DFT results

harmonic transition-state theory on RPBE//rev-vdW-DF2 gives RuH2(PF3)2* → RuH2(PF3)* + PF3* on Ru(0001) (remark: a ligand is bound by another atom than usual; an earlier saddle may be higher) a log10 of the forward rate constant in s⁻¹ (200 °C) of 9.0, a log10 of the forward rate constant in s⁻¹ (300 °C) of 9.7 and a log10 of the forward rate constant in s⁻¹ (400 °C) of 10.2.
harmonic transition-state theory on optB88-vdW//rev-vdW-DF2 predicts that the reaction Ni(tmeda)Cl2* + Al(N(CH3)2)2* → Ni(tmeda)Cl* + Al(N(CH3)2)2Cl* on Al/Ni-terminated NiAl(110) (tmeda: tetramethylethylenediamine) (remark: the same calculation in rev-vdW-DF2 missed its lab check on barriers; no saddle was found on the path) has a log10 of the forward rate constant in s⁻¹ (200 °C, per site at unit coverages) of 11.5, a log10 of the forward rate constant in s⁻¹ (300 °C, per site at unit coverages) of 12.0, a log10 of the forward rate constant in s⁻¹ (400 °C, per site at unit coverages) of 12.3 and a log10 of the backward rate constant in s⁻¹ (300 °C, per site at unit coverages) of -1.8.
harmonic transition-state theory on optB88-vdW//rev-vdW-DF2 predicts that breakdown of CNH2 already adsorbed on Al/Rh-terminated RhAl(110) into NH2* and adsorbed C (remark: the same calculation in rev-vdW-DF2 missed its lab check on barriers) has a log10 of the forward rate constant in s⁻¹ (200 °C) of -2.9, a log10 of the forward rate constant in s⁻¹ (300 °C) of -0.1, a log10 of the forward rate constant in s⁻¹ (400 °C) of 1.9 and a log10 of the backward rate constant in s⁻¹ (300 °C, per site at unit coverages) of 6.7.
harmonic transition-state theory on rev-vdW-DF2 gives AlH2(N(CH3)3)* → AlH2* + N(CH3)3* on the Al-terminated Al3Ta(110) surface (remark: this method missed its lab check on barriers) a log10 of the forward rate constant in s⁻¹ (200 °C) of 6.5, a log10 of the forward rate constant in s⁻¹ (300 °C) of 7.7, a log10 of the forward rate constant in s⁻¹ (400 °C) of 8.6 and a log10 of the backward rate constant in s⁻¹ (300 °C, per site at unit coverages) of 8.1.